First-principles data

S in place of Si at the CoSi(001) (B20)/Ta(110) (bcc) coincidence interface, 1 solute per 1.15 nm², 6:15 surface unit cell match, twist angle 1°, Ta strain 2.7% and -3.2% / PBEsol (remark: not checked against measurements; an idealized interface, with no sites tried inside the Ta; the interface was relaxed in a higher electronic state) / E$_{seg}$,min (from a substitutional site in bulk CoSi, negative if bound): -1.43 eV
amorphous In-Zn-O with In:Zn = 1:3, O atom (neighbours Zn at 1.95 Å (which has 4 O), Zn at 2.05 Å (5 O), In at 2.14 Å (4 O), In at 2.27 Å (6 O); 1.93 Å from the defect) at an O vacancy (charge +2; the missing O was bonded to 1 In and 3 Zn; nearest metals Zn at 2.3 Å, In at 2.3 Å, Zn at 2.6 Å, Zn at 2.7 Å and Zn at 2.7 Å), 1 eV broadening, energies calibrated against the measured ZnO peak / LAK with a full core hole on r2SCAN geometries (remark: such values missed their lab check; a learned potential made the glass) / O K-edge onset energy (σ = 0.25 Mb): 531.47 eV / intensity-weighted mean energy of the O K-edge absorption (528–548 eV): 538.37 eV / O K-edge XAS peak position (1st of 3 peaks): 534.6 eV / photon energy of O K-edge absorption peak 2 of 3: 541.1 eV / O K-edge XANES peak position (peak 3 of 3): 545.0 eV
CH3OH adsorbed on Al-terminated Ni2Al3(10-11) / detailed balance with unit sticking on RPBE//rev-vdW-DF2 (remark: the same calculation in rev-vdW-DF2 missed its lab check on binding energies) / desorption rate constant at 200 °C, log10(k/s⁻¹): 11.8 / desorption rate constant at 300 °C, log10(k/s⁻¹): 12.5 / desorption rate constant at 400 °C, log10(k/s⁻¹): 12.9
single Zr adatom on the Pd(111) surface / transition-state theory on r2SCAN+rVV10 with PBEsol's prefactor (remark: this method missed its lab check on barriers; the program warned about an electronic state; the slab's magnetism may be an artefact) / hopping rate per path in the easiest direction at 25 °C: 2.7e+10 s⁻¹ / hopping rate per path in the easiest direction at 100 °C: 6.9e+10 s⁻¹
the aqueous cleavage of the Si-O bond of Si(OH)2F-OSi(OH)3 (a cluster model of SiO2) by acid hydrolysis with H3O⁺, no further explicit waters, etchant at 1 mol/L, associative path / r2SCAN-D4/SMD//B3LYP-D4 (remark: this method missed its lab check; with so few waters the barrier may be far off) / Gibbs free energy of activation ΔG‡ at 25 °C for the greatest climb from the reactants or any previously reached minimum: 99.4 kJ/mol / decadic logarithm of the Eyring–Polanyi rate per bond in s⁻¹ at 25 °C with etchant at 1 mol dm⁻³: -4.6
bare GaAs(110), reaction H2 → H* + H* (dissociative adsorption), 1.35 nm² cell / ωB97M-V//r2SCAN+rVV10 (remark: r2SCAN+rVV10 missed its lab check on barriers) / transition-state energy relative to the adsorbed state: 1.52 eV / energy of the transition state above the separated reactants: 1.41 eV / reverse barrier: 1.10 eV / overall kinetic barrier (largest cumulative energy climb between any state and a later one): 1.52 eV
wurtzite AlN, point defect Tc$_{Al}$, charge +1, spin 1/2, about Cs symmetry, nucleus: N with 1 Tc at 1.90 Å and 3 Al at 1.92 to 1.95 Å, 1.9 Å from the atom with the most spin / r2SCAN on HSE06 geometries (remark: in a test radical the isotropic part was over 25% off the all-electron value) / a$_{iso}$(¹⁴N): 2.54 MHz / dipolar hyperfine coupling T of ¹⁴N (A∥ = A$_{iso}$ + 2T): 3.95 MHz
gas-phase dissociative ionization e⁻ + BMe2(CH2Ph) → BMe2 + CH2Ph⁺ + 2 e⁻ / B2GP-PLYP-D3(BJ)//ωB97X-D3(BJ) (remark: not checked against measurements) / E$_{th}$ (thermochemical, 0 K): 10.97 eV
adlayer of CuCp on Al/Cu-terminated η2-CuAl(001) (axes b < c < a), periodic surface cell of 1.48 square nanometres / rev-vdW-DF2 / Φ at 2.7 adsorbates per nm²: 3.97 eV / mean Bader charge per adsorbate at 2.7 per nm²: -0.82 e / Φ at 3.4 adsorbates per nm²: 4.04 eV / mean Bader charge per adsorbate at 3.4 per nm²: -0.74 e / Φ at 4.1 adsorbates per nm²: 4.28 eV / mean Bader charge per adsorbate at 4.1 per nm²: -0.70 e
amorphous In-Zn-O with In:Zn = 2:1, Zn atom (bonded to 4 O; 3.85 Å from the defect) at an O vacancy (charge 0; the missing O was bonded to 4 In; nearest metals In at 1.7 Å, In at 2.4 Å, In at 2.5 Å, In at 2.8 Å and Zn at 3.7 Å) / LAK on r2SCAN geometries (remark: such values missed their lab check; a learned potential made the glass; includes a lasting rearrangement of the glass) / ⁶⁷Zn quadrupole coupling constant (C_Q): -14.3 MHz
amorphous In-Ga-Zn oxide (In:Ga:Zn = 1:4:1), O atom (bonded to 2 In and 2 Ga; 2.81 Å from the defect) at an O vacancy holding one H (charge -1; as H on metal; the missing O was bonded to 1 In, 2 Ga and 1 Zn; nearest metals Zn at 2.1 Å, In at 2.2 Å, Ga at 2.2 Å, Ga at 2.8 Å and Zn at 3.1 Å) / r²SCAN (remark: not checked against measurements; a learned potential made the glass; it may ionize in a larger cell; metals trap two of the electrons, and in HSE06 such forms are almost never as stable as charge +1; without the cell's charged background, about 0.2 eV higher per unit of positive charge; with the core hole its sign may differ) / O 1s XPS binding energy shift (initial-state approximation) referenced to the mean of all O sites in the defect-free film: -0.38 eV / O 1s binding energy shift in the initial-state approximation, relative to the same atom without the defect: -0.23 eV
orthorhombic antipolar ZrO$_{2}$ (space group No. 61, Pbca) containing tin on 6.25% of its cation sites, -2% biaxial strain relative to the polar phase's (001) plane, lowest-energy orientation for this phase, one Zr$_{30}$Sn$_{2}$O$_{64}$ SQS cell / r2SCAN+rVV10 / mean Bader charge on Sn atoms: 2.60 e / mean Bader charge on Zr atoms: 2.69 e / mean Bader charge on O atoms: -1.34 e
HfSiO$_{4}$ (I4$_{1}$/amd, #141), point defect Mn$_{Hf}$, total magnetization (μB): 3 for q = 0, 4 for q = -1 / r²SCAN (remark: from an extrapolated curve; such barriers missed their lab check, and real ones can be far lower) / classical barrier for hole capture at charge state -1 (configuration-coordinate diagram): 0.00 eV / Marcus hole-capture barrier, q = -1: 0.00 eV
γ-InSe (R3m, #160), point defect Au$_{i}$, Δμ$_{i}$ = 0 for all elements, relative to the elemental phases / r2SCAN+rVV10 with HSE06 band edges (remark: a lower state may be missing; not checked against measurements) / midgap formation energy: 1.31 eV / preferred defect charge q with the electron chemical potential at mid-gap: 1 e
polar orthorhombic (Pca21) HfO2 with Sc on 6.25% of the cation sites and Mo on 3.12% of the cation sites, stress-free, one quasi-random Hf29Sc2MoO64 cell / HSE06 on r2SCAN+rVV10 geometries (remark: not checked against measurements) / calculated E$_{gap}$ (counting any defect levels): 3.13 eV
Ge(100)-(2×1), with one SH and one H on each dimer, and every SH on the same side of the row, band of the symmetric N-C stretch of CH3 bonded to N (3 modes per cell) at the reacting site after the step S-H* + Hf(NMe2)4 → S-Hf(NMe2)3* + HNMe2, 1.3 nm² cell / PBEsol (remark: not checked against measurements; the product may have lower forms; rough, from few k-points) / IR intensity per cell summed over both in-plane directions: 310 km/mol